Simulation summary

At the DFT-r2SCAN level, ZrCoAl (space group P-62m) shows an imaginary part of the dielectric constant due to interband transitions at 0.5 eV of 31, an imaginary part of the dielectric constant due to interband transitions at 0.75 eV of 26, an imaginary part of the dielectric constant due to interband transitions at 1 eV of 22, an imaginary part of the dielectric constant due to interband transitions at 1.25 eV of 28, an imaginary part of the dielectric constant due to interband transitions at 1.5 eV of 29 and an imaginary part of the dielectric constant due to interband transitions at 2 eV of 32.
At the r2SCAN+rVV10 level, AgSn$_{2}$SbTe$_{4}$ (space group P2/m) shows an imaginary part of the dielectric constant due to interband transitions at 3 eV of 15 and an imaginary part of the dielectric constant due to interband transitions at 5 eV of 3.2.